Computed values

| Compound | Space group | Method | Result |
|---|---|---|---|
| cubic perovskite CsCdF3 | Pm-3m | PBEsol | formation energy from the elements -2.46 eV/atom |
| wolframite InTaO4 | P2/c | HSE06@PBE | computed energy gap 5.46 eV |
| Ge5Si | I-4m2 | PBEsol | volume 22.3 Å3/atom |
| In2HfWO7 | Cm | LDA | DOS near EF (about ±0.4 eV) 0.348 states/eV per atom |